rev-vdW-DF2 run on clean (10-10)-oriented GaN, band of the O-H stretch of weakly hydrogen-bonded OH bonded to Ga (one mode per cell) at the reacting site after the step H2O(g) → OH* + H* (at two bonded surface atoms (bare Ga and bare N)), cell area 1.3 nm² (remark: the product may have lower forms) finished: vibrational frequency in the harmonic approximation = 3615 cm-1
PBEsol run on SiO2(101) (α-cristobalite, 4.9 single silanols/nm²), band of the N-H stretch of NH bonded to Hf and N (one mode per cell) at the reacting site after the step O-HfCl3* + Me2NNH2 → O-HfCl2(NHNMe2)* + HCl (earlier: HfCl4 binds at O-H and loses Cl as HCl), cell area 1.6 nm² (remark: such values missed their lab check in r2SCAN+rVV10; the product may have lower forms) finished: vibrational frequency in the harmonic approximation = 3405 cm-1
r²SCAN+rVV10 run on β-phase Si3N4 (10-10) surface with areal densities of 4.5 NH2/nm² and 4.5 NH/nm², band of the symmetric C-H stretch of CH3 bonded to N (the higher in wavenumber of 2 such; 3 modes per cell) at the reacting site after the step N-H* + Hf(NMe2)4 → N-Hf(NMe2)3* + HNMe2, cell area 1.3 nm² (remark: such values missed their lab check in r2SCAN+rVV10; the product may have lower forms) finished: mean harmonic wavenumber weighted by IR intensity = 2915 cm-1, Morse-estimated fundamental ν01 = 2786 cm-1, harmonic wavenumber ν̃ of the deuterated analogue (D instead of H) = 2096 cm-1
r²SCAN+rVV10 run on hydrogen-terminated germanium (100)-(2×1) with one hydrogen atom at each end of every dimer, gain peak (mostly the N-C stretch of CH3 bonded to N) in the infrared difference spectrum (after less before, reacting groups only, field normal to the surface, 20 cm-1 line width) of the step Ge-H* + Hf(NEtMe)4 → Ge-NEtMe* + HfH(NEtMe)3, cell area 1.3 nm² (remark: the product may have lower forms) finished: vibrational frequency in the harmonic approximation = 999 cm-1